DFT results

8-formula-unit anatase TiO2 cell containing 1 Ba_Ti and 1 oxygen vacancy (V_O), most stable of the configurations considered, cell and ions relaxed without stress, Cm (No. 8), a ≤ b along the ideal anatase axes
functional: DFT-LDA
remark: not checked against measurements; the anatase cell is probably only metastable; the anatase cell is partly reconstructed; functionals give different space groups
a-axis lattice constant: 3.622 Å
b: 3.838 Å
cell parameter along the c axis: 10.513 Å
V/Z: 36.19 Å³
maximum absolute deviation of the lattice angles α, β, γ from 90°: 7.9 °

α-PbO2-type TiO2 with 4 Ta for Ti and 1 Ti vacancy in 12 formula units, relaxed to zero stress, lowest-energy configuration sampled
functional: HSE06 on r2SCAN+rVV10 geometries
remark: the same calculation in r2SCAN+rVV10 missed its lab check; the rutile cell can't hold a distortion that may lower it; these methods wrongly put other TiO2 phases below rutile; the α-PbO2-type cell's phonons weren't tested
energy difference ΔE relative to the rutile structure: -12.1 meV per formula unit

a-Al2O3 with an OH site density of 7.2 sites/nm², isopropoxodimethylaluminium adsorbed on a full inhibitor layer of acetylacetone (enol) (bound by Hacac + OH* → C5H7O2* + H2O; 3.6 per nm²), less one molecule per cell,, 1.11 nm² slab cell, gas phase at 10 Pa
functional: transition-state theory on HSE06-D3(BJ)//r2SCAN+rVV10
remark: not checked against measurements; a better pose may have been missed; one patch of a glass that a learned potential made; the slab has a lower form; with estimated vibrations
lg θeq for molecular adsorption at 250 °C, with no reactions considered: -4.9

amorphous SiO2 with a methylated surface, used as a model of SiOCH, having 2.8 Si-CH3 and 1.4 OH per square nanometer, bis(cyclopentadienyl)dihydridomolybdenum adsorbed, surface cell area 1.45 nm²
functional: r2SCAN+rVV10
remark: not checked against measurements; one patch of a glass that a learned potential made; the slab may have a lower form
molecular ΔE_ads (negative for binding): -0.89 eV

WF6 on NH-terminated θ-TaN(0001), a complete NH layer occupying the next N sites, non-dissociative adsorption, θ = 1.12 nm⁻²
functional: r2SCAN+rVV10
remark: the program warned about an electronic state; an idealized termination
distortion energy of the surface on adsorption: 0.03 eV
adsorbate distortion energy: 0.21 eV
interaction energy (E_int) of the distorted fragments, adsorbate and surface: -1.24 eV
E_ads,nl (nonlocal dispersion part of the adsorption energy): -0.26 eV

dissociation of adsorbed CH3CH(CH)CH3 into adsorbed CH3CH(C)CH3 and H on the Al/Ni-terminated NiAl(110) surface
functional: rev-vdW-DF2
remark: this method missed its lab check
ETS − EIS, with the adsorbed reactant as initial state: 0.32 eV

gas-phase dissociative electron attachment e⁻ + Ta(NEt)F3 → Ta(NEt)F2 + F⁻
functional: PBE0-D3(BJ)//ωB97X-D3(BJ)
remark: not checked against measurements
0 K thermochemical threshold energy: 3.14 eV

Sn at the Σ3 (112)[1-10] symmetric tilt grain boundary in fcc Rh, substituting for Rh 3.6 Å from the boundary plane, one solute atom per 0.71 nm²
functional: r2SCAN meta-GGA
remark: this method missed its lab check
solute binding energy relative to a substitutional site in bulk Rh, negative if bound: 0.01 eV

(001)-oriented polar orthorhombic Hf0.5Zr0.5O2 (space group Pca2_1) between short-circuited (110)-oriented tantalum electrodes, 8 cation planes thick, ordered alloy, bcc Ta strained to fit the film, abrupt single-domain model, polarization counted from cubic fluorite, at the interface that the polarization points away from
functional: r2SCAN+rVV10
remark: not checked against measurements
interlayer spacing between the last cation layer of the film and the first electrode layer: 2.87 Å
first-layer buckling of the electrode: 0.22 Å
areal charge density σ of the nearer electrode half from Bader analysis: 4.86 e/nm²
mean Bader charge q_Bader of the film's outermost O: -1.36 e
maximum protrusion of film oxygen beyond the film's outermost cations: 1.63 Å

reaction Ru(chd)(CO)2* → Ru(chd)(CO)* + CO* on Al-terminated RuAl(100), chd: 1,3-cyclohexadiene
functional: RPBE//rev-vdW-DF2
ETS − EIS, with the adsorbed reactant as initial state: 1.58 eV

SnLa (Cmcm), r²SCAN geometry, c < a < b setting
functional: r2SCAN meta-GGA
ballistic-limit conductance per cross-sectional area, current crossing the (111) plane: 0.381 ×10¹⁵ S/m²

amorphous indium gallium zinc oxide with an atomic ratio of In:Ga:Zn = 2:1:1, O atom (bonded to 3 In and 1 Ga; 2.75 Å from the defect) at interstitial H (charge -1; as H on metal; nearest metals Zn at 1.5 Å, Ga at 2.1 Å, In at 2.6 Å, In at 3.2 Å and Ga at 3.5 Å)
functional: r2SCAN meta-GGA
remark: such values missed their lab check; a learned potential made the glass; usually not the lowest form at this charge; the sign means little, as η is near 1
nuclear quadrupole coupling constant C_Q of ¹⁷O: -2.55 MHz
ηQ: 0.94

HfO2 (amorphous, 6.7 surface OH per nm²), C atom (in C3H7Cl2Si; bonded to 2 H, C and Si) of reacted Si(nPr)Cl3 (split into C3H7Cl2Si (on O) and Cl (on Hf)), coverage = 0.84/nm2
functional: HSE06 ΔSCF on r2SCAN+rVV10 geometries
remark: its lab check passed, but had no case like this; one small patch, and a learned potential made the glass; other products may be lower
C 1s binding energy (referenced to the vacuum level of the adsorbate-free surface, calibrated to one measured line): 288.99 eV

substitutional Be on the Ta site in amorphous Ta2N, site-averaged
functional: r2SCAN meta-GGA
remark: not checked against measurements; a learned potential made the glass; only 2 sites gave a value; sites were chosen for an easy hop of the host's atom
defect-pair binding energy with a neighbouring V_Ta (positive: attractive, negative: repulsive): 0.49 eV
vacancy-hop activation energy relative to Ta self-diffusion (migration barrier difference minus binding energy): -0.52 eV

amorphous AlN, reaction Al-N + HCl → Al-Cl + H-N of one molecule with one Al-N bond, at one 1.86 Å bond picked for a low transition state and for a low product, with the attacked Al bonded to 4 N, and the leaving N to 4 Al at angles of 86°, 107° and 162° to the bond
functional: r2SCAN on r2SCAN+rVV10 geometries
remark: the same calculation in r2SCAN+rVV10 missed its lab check on reaction energies; a learned potential made the glass; other bonds change too; the search is unsure in glasses with a metal; the molecule falls apart with no barrier; the attacked bond doesn't fully break
energy of reaction from the separated gas molecule and glass, negative when energetically favored: -0.38 eV

gaseous Ni(PF3)2, name: bis(trifluorophosphine)nickel
functional: binary-encounter-Bethe (BEB) theory on Hartree-Fock orbitals with an ωB97M-V threshold
remark: not checked against measurements; its ionization threshold is unsure; Hartree-Fock's electronic state may differ from DFT's
electron-impact TICS at 10 eV: 0.118 Å²
electron-impact TICS at 12 eV: 0.359 Å²
electron-impact TICS at 15 eV: 0.884 Å²
electron-impact TICS at 20 eV: 2.03 Å²
electron-impact TICS at 30 eV: 5.67 Å²
electron-impact TICS at 50 eV: 10.1 Å²

gaseous Ge(vinyl)2⁻, doublet, anion of: divinylgermanium
functional: ωB97X-D3(BJ)
zero-point energy: 2.221 eV

solid Zn(Et)2, molecular crystal in the I41md structure, primitive cell of 2 formula units
functional: rev-vdW-DF2
mass per unit volume: 1.591 g cm⁻³
lattice constant a: 9.895 Å
lattice constant c: 5.266 Å
wavenumber of the softest optical mode at Γ: 39 cm⁻¹

gas-phase reaction Ge(NEtMe)4 + H2O → Ge(NEtMe)3(OH) + HNEtMe
functional: ωB97M-V//PBE0-D3(BJ)
remark: not checked against measurements
reaction enthalpy at 298 K: -16.2 kJ mol⁻¹
ΔG_rxn at 298 K and 1 bar: -34 kJ mol⁻¹
ΔG_rxn at 500 K and 1 bar: -47 kJ mol⁻¹
ΔG_rxn at 700 K and 1 bar: -60 kJ mol⁻¹

a-Si3N4 surface at coverages of 4.3 nm⁻² for NH2 and 4.3 nm⁻² for NH, C atom (bonded to 2 H and 2 C; one of 2 alike) of intact adsorbed butanal, coverage = 0.86/nm2
functional: r2SCAN on r2SCAN+rVV10 geometries
remark: one small patch, and a learned potential made the glass; the surface is metastable, as it has a lower form; at best metastable, as a reacted form is lower
Q_Bader of C (ground state): 0.04 e
Bader charge on C in the core-hole state, including the charge of the hole: -1.08 e
Bader electrons gained by the adsorbate upon core-hole creation (overestimates the charge transfer): 0.17
range of initial-state C 1s core-level shifts among like atoms (max − min): 0.07 eV

clean W(110), HfCl4 adsorbed on a full inhibitor layer of trimethoxy(propyl)silane (bound by Si(nPr)(OMe)3 → SiC5H13O2* + CH2O* + ½ H2; 2.0 per nm²), less one molecule per cell,, surface cell area 1.48 nm²
functional: optB88-vdW//r2SCAN+rVV10
remark: not checked against measurements; the reference layer relaxed to a lower form
molecular ΔE_ads (negative for binding): -2.39 eV

the gas-phase dissociation Ge(SiH3)2⁺ → Ge(SiH3)⁺ + SiH3
functional: ωB97M-V//ωB97X-D3(BJ)
remark: not checked against measurements
dissociation energy D_0: 2.18 eV

neutral B atom interacting with a neutral Ga atom in vacuum, lowest-energy state found, separate α and β spatial orbitals
functional: scalar-relativistic r2SCAN
expectation value of the total spin-squared operator S² at r = 1.4 Å: 2.22
expectation value of the total spin-squared operator S² at r = 1.5 Å: 2.28
expectation value of the total spin-squared operator S² at r = 1.6 Å: 2.29
expectation value of the total spin-squared operator S² at r = 1.8 Å: 2.23

Ga vacancy near the interface of Al2O3 on GaN(0001), in GaN, 0.8 Å from interface 1 (GaN (0001), Ga face, against Al2O3), 3 N + 1 O neighbours
functional: r2SCAN meta-GGA
remark: one site in one model; one charge is only metastable; the defect moves or rebonds away from this site; includes a wider rearrangement of the stack; not converged with the cell's size; the same calculation in HSE06 missed its lab check
energy of the +4/+3 transition level relative to the valence-band edge of GaN: -0.35 eV

bare w-ZnO(10-10), surface Zn atom (bonded to 3 O, and to O of the adsorbate; 0.1 Å below the adsorbate-free surface's top heavy atom) beside the adsorbed product of the step MoO2Cl2 → MoO2Cl* + Cl*, coverage = 0.75/nm2
functional: r2SCAN+rVV10
remark: the product may have lower forms
shortest Zn–O bond: 1.85 Å
longest Zn-O bond distance: 2.04 Å
d(Zn–O_ads): 1.99 Å

clean Mo(110), reaction Mo(CO)6 → Mo(CO)5* + CO* at a full inhibitor layer of butanethiol (bound by BuSH → C4H9S* + ½ H2; 5.9 per nm²), less one molecule per cell,, 1.54 nm² slab cell, gas phase at 10 Pa
functional: transition-state theory on optB88-vdW//r2SCAN+rVV10
remark: not checked against measurements; a higher saddle may lie on the way; from a constrained structure, not a true saddle; the inhibitors move aside, over an unknown barrier; the product can fall back, so it assumes a further step that takes 1 s; with estimated vibrations
log10 of the site-normalised net rate (s⁻¹) at 150 °C, parallel reactions not considered: 0.2
log10 of the site-normalised net rate (s⁻¹) at 250 °C, parallel reactions not considered: -2.8
log10 of the site-normalised net rate (s⁻¹) at 350 °C, parallel reactions not considered: -4.8

Si, Al–vacancy pair (V_{Si}–Al_{Si}), charge state -2, total spin 1/2, point group close to C2h
functional: DD-PBE0 on HSE06 geometries
total spin population on the Al atoms: 0.03 electrons
total spin population on the Si atoms: 0.97 electrons

zinc-blende GaSb (F-43m), Sn on Ga's site, charge +1
functional: HSE06 hybrid DFT
Sn–Sb distance to the 4 nearest Sb neighbors: 2.79 Å
harmonic tin–antimony stretch constant for the 4 closest antimony atoms: 6.2 eV/Å²

neutral Ru atom interacting with a neutral W atom in vacuum, zero of energy at infinitely separated atoms, lowest electronic state obtained
functional: scalar-relativistic MP2
remark: not checked against measurements; lacks spin-orbit coupling, which matters here
interaction energy at a separation of 1.2 Å: 73.34 eV
interaction energy at a separation of 1.3 Å: 40.27 eV

ordered Si0.5Ge0.5 (F-43m), lattice Si atom given an initial recoil energy, one 11.9 eV recoil event along [-1 1 0.2] in a 144-atom cell at 0 K, 4-fold coordinated by Ge, launched 43° from the vector to a bonded neighbour, initial line of flight passing 0.5 Å from the Si atom 3.9 Å ahead
functional: PBEsol on r2SCAN geometries
remark: not checked against measurements
total formation energy of the relaxed residual defects: 5.49 eV

a-In-Ga-O (cation ratio In:Ga = 1:1), Ga atom (bonded to 4 O; 3.54 Å from the defect) at an O vacancy (charge +2; the missing O was bonded to 2 In and 1 Ga; nearest metals Ga at 2.5 Å, In at 2.5 Å, In at 2.6 Å, Ga at 2.7 Å and In at 3.4 Å)
functional: r2SCAN meta-GGA
remark: not checked against measurements; a learned potential made the glass; without the cell's charged background, about 0.2 eV higher per unit of positive charge; with the core hole its sign may differ
initial-state gallium 1s core-electron binding energy minus its mean value in the film without defects: 0.68 eV
change in the atom's initial-state Ga 1s binding energy on introducing the defect: 0.13 eV

a-Ga-Zn-O (Ga:Zn = 2:1) containing an H_i defect, mean across O sites with 3 Ga in the first coordination shell
functional: r2SCAN meta-GGA
remark: a learned potential made the glass; not checked against measurements
energy relative to the average O site, charge +1: 0.16 eV